Compound & Case & Theory & Remark & Ground-state spin multiplicity \\
\hline
gaseous RhF3 & - & ωB97M-V//ωB97X-D3(BJ) & - & 3 \\
gaseous CoH(iPr-amd) & name: (N,N'-diisopropylacetamidinato)hydridocobalt & ωB97M-V//ωB97X-D3(BJ) & - & 4 \\
gaseous Re(SiHCl2)Cl4 & - & ωB97M-V//ωB97X-D3(BJ) & - & 3 \\
gaseous NiClF & - & ωB97M-V//ωB97X-D3(BJ) & - & 3 \\
gaseous Ru(NH2NH)Cl3 & - & ωB97M-V//ωB97X-D3(BJ) & - & 3 \\
gaseous WH4Br & - & ωB97M-V//ωB97X-D3(BJ) & - & 2 \\
gaseous Cu(hfac)2⁺ & cation of: bis(hexafluoroacetylacetonato)copper & ωB97M-V//ωB97X-D3(BJ) & a ground state's spin is unsure & 3 \\
gaseous Ir(iPr-amd)(C2H4)⁻ & anion of: (N,N'-diisopropylacetamidinato)(ethylene)iridium & ωB97M-V//ωB97X-D3(BJ) & - & 2 \\
gaseous Co(CH3N(CH3)NH)Cl & - & ωB97M-V//ωB97X-D3(BJ) & - & 4 \\
gaseous Ni(Me-amd)2⁻ & anion of: bis(N,N'-dimethylacetamidinato)nickel & ωB97M-V//ωB97X-D3(BJ) & - & 2 \\